methyl-terminated OSG (SiCOH) with Me/Si ≈ 0.33 (Si30C10O55H30 cell), reaction Si-O + CH3OH → Si-OCH3 + H-O of one molecule with one Si-O bond, attack on the Si of an SiO4 unit at one 1.62 Å bond chosen for a low saddle point, leaving O shared by 2 Si with a bridging angle of 122°; transition-state theory on r2SCAN+rVV10 (remark: not checked against measurements; the glass is a bond-switching model; a higher saddle may lie on the way; no tunnelling or back reaction); log10 of the prefactor in s⁻¹ (including the zero-point term, 900 °C): 11.4